DFT results

LAK on r²SCAN geometries gives an O vacancy holding one H (charge 0; as H on metal; the missing O was bonded to 2 In and 1 Ga; nearest metals Ga at 1.6 Å, In at 2.3 Å, In at 3.2 Å, Ga at 3.3 Å and In at 3.6 Å) in low-density non-crystalline InGaZnO4 (mass density 4.75 g/cm³) (remark: not checked against measurements; a learned potential made the glass; this form is never the stable one in HSE06) a second-moment width √M_2 of the full In, Ga and H ESR hyperfine envelope of 813.0 mT, an overall ESR hyperfine broadening from In, Ga and H nuclei (standard deviation σ, single dominant nucleus excluded) of 29.3 mT and a PR_spin (fraction of cell, ≈170 atoms) of 0.025.